First-principles data

Formula  Symmetry  Theory  Result  measured
hexagonal boron nitride  -  r2SCAN+rVV10  static dielectric constant 5  static permittivity = 4.15 (hexagonal, ceramic, 298 K, hot-pressed, field parallel to pressing direction, 100 Hz to 100 MHz)
LiNb2O4  Pmma  r2SCAN meta-GGA  cell volume per atom 11 Å^3/atom  -
calcium magnesium nitride (CaMg2N2)  P-3m1  vdW-DF3-opt2  ρ_calc 2.97 g/cm³  -
C2CsPtRb  P-3m1  r2SCAN+rVV10  ρ_calc 5.34 g/cm³; formation energy ΔE_cp relative to the most competing phases 8 meV per atom; cohesive energy 4.76 eV atom⁻¹  -